Computed values

When the N-Ti pair (N_i–Ti_Hf) in monoclinic hafnium oxide (net spin 1 μB at charge +2 and 0 μB at charge +1) is calculated with DD-r²SCAN, the trap level Et − Ev (+2/+1) is 2.40 eV and the trap depth Ec − Et (+2/+1) is 4.18 eV.